{"formula": "orthorhombic WRuO4", "sg": "#65", "case": "P = 8 GPa", "xc": "DFT-PBE", "density of states within about 0.2 eV of the Fermi level [states/eV per atom]": 0.445}